Calculated properties

We ran r2SCAN+rVV10 on Y4PtAuSe2 in P2/m and found that its electron occupation of the 4p subshell per selenium atom is 4.7 and its band center ε_4p − EF of occupied Se states is -4.25 eV.
When Hf6TiSb2 in P-62m is calculated with DFT (r2SCAN), the electron occupation of the 5d subshell per hafnium atom is 3.1, the band center ε_5d − EF of occupied Hf states is -2.01 eV, the electron occupation of the 3d subshell per titanium atom is 3.0, the band center ε_3d − EF of occupied Ti states is -1.62 eV, the electron occupation of the 5s subshell per antimony atom is 1.4 and the band center ε_5s − EF of occupied Sb states is -10.74 eV.
We ran DFT (r2SCAN) on AcMgHgH in P4/nmm and found that its electron occupation of the 6d subshell per actinium atom is 2.5, its band center ε_6d − EF of occupied Ac states is -2.46 eV, its electron occupation of the 5f subshell per actinium atom is 0.4, its band center ε_5f − EF of occupied Ac states is -2.48 eV, its electron occupation of the 5d subshell per mercury atom is 9.9 and its band center ε_5d − EF of occupied Hg states is -7.74 eV.
We ran DFT (r2SCAN) on La3Pt2Cu2Si4 in Immm and found that its electron occupation of the 5d subshell per lanthanum atom is 2.2, its band center ε_5d − EF of occupied La states is -2.40 eV, its electron occupation of the 4f subshell per lanthanum atom is 0.2, its band center ε_4f − EF of occupied La states is -2.03 eV, its electron occupation of the 5d subshell per platinum atom is 8.9 and its band center ε_5d − EF of occupied Pt states is -4.12 eV.
When HfTaMnRu in P4mm is calculated with DFT (r2SCAN), the electron occupation of the 5d subshell per hafnium atom is 3.0, the band center ε_5d − EF of occupied Hf states is -2.79 eV, the electron occupation of the 5d subshell per tantalum atom is 3.8, the band center ε_5d − EF of occupied Ta states is -3.14 eV, the electron occupation of the 3d subshell per manganese atom is 6.0 and the band center ε_3d − EF of occupied Mn states is -1.78 eV.
When SrScPt2 in P4/mmm is calculated with DFT (r2SCAN), the electron occupation of the 3d subshell per scandium atom is 1.8, the band center ε_3d − EF of occupied Sc states is -3.09 eV, the electron occupation of the 5d subshell per platinum atom is 9.2 and the band center ε_5d − EF of occupied Pt states is -3.22 eV.
We ran r2SCAN+rVV10 on GaSnBiTe in R3m and found that its electron occupation of the 5p subshell per tellurium atom is 4.2 and its band center ε_5p − EF of occupied Te states is -3.34 eV.
We ran DFT (r2SCAN) on ordered BaZn2Sn0.5Si1.5 in P-4m2 and found that its electron occupation of the 5p subshell per tin atom is 3.4, its band center ε_5p − EF of occupied Sn states is -3.11 eV, its electron occupation of the 3p subshell per silicon atom is 3.9 and its band center ε_3p − EF of occupied Si states is -2.59 eV.
When C13H17NO4S in P21 is calculated with r2SCAN+rVV10, the electron occupation of the 2p subshell per nitrogen atom is 3.9, the normalized first moment of the occupied N 2p projected density of states about the VBM is -5.24 eV, the electron occupation of the 3p subshell per sulfur atom is 1.3 and the normalized first moment of the occupied S 3p projected density of states about the VBM is -7.39 eV.
When ScPt6Zn5 in Cmmm is calculated with DFT (r2SCAN), the electron occupation of the 3d subshell per scandium atom is 1.9, the band center ε_3d − EF of occupied Sc states is -3.40 eV, the electron occupation of the 5d subshell per platinum atom is 9.2, the band center ε_5d − EF of occupied Pt states is -3.55 eV, the electron occupation of the 3d subshell per zinc atom is 10 and the band center ε_3d − EF of occupied Zn states is -7.49 eV.
We ran DFT (r2SCAN) on TiMnRuGe in I-4m2 and found that its electron occupation of the 3d subshell per titanium atom is 2.9, its band center ε_3d − EF of occupied Ti states is -2.45 eV, its electron occupation of the 3d subshell per manganese atom is 5.7, its band center ε_3d − EF of occupied Mn states is -3.02 eV, its electron occupation of the 4d subshell per ruthenium atom is 7.5 and its band center ε_4d − EF of occupied Ru states is -2.94 eV.
When CsScGe2Br8 in P-3 is calculated with r2SCAN+rVV10, the electron occupation of the 5p subshell per cesium atom is 6.0, the normalized first moment of the occupied Cs 5p projected density of states about the VBM is -7.02 eV, the electron occupation of the 3d subshell per scandium atom is 1.6, the electron occupation of the 4s subshell per germanium atom is 1.9, the normalized first moment of the occupied Ge 4s projected density of states about the VBM is -5.99 eV and the electron occupation of the 4p subshell per germanium atom is 1.6.